Computed values

Within HSE06 with r2SCAN's spin-orbit shift, SiH on ZrS2 (remark: unreliable, as it has next to no gap) is found to have a theoretical band gap E$_{g}$ of ZrS$_{2}$ of 1.98 eV and a theoretical band gap E$_{g}$ of SiH of 2.91 eV. Within r2SCAN+rVV10, a Cu$_{3}$Sn (021) [Pmmn]/SiC (110) [F-43m] stack is found to have a minimum atom–atom distance between film and substrate of 1.99 angstrom and an interfacial dipole of -0.619 eV. Within r²SCAN, Be1 Ta2 [I4/mcm] is found to have a bulk modulus of 197 GPa. Within r2SCAN+rVV10, Hf3P [Cmcm] (partner: sapphire(0001)) is found to have a work of adhesion to a (0001) sapphire substrate from r2SCAN with rVV10 dispersion of 1.97 J/m^2, a W$_{ad}$/W$_{coh}$ on α-Al2O3(0001) (r2SCAN+rVV10) of 0.44 and a γ$_{int}$ with sapphire(0001) (r²SCAN+rVV10) of 2.42 J/m^2.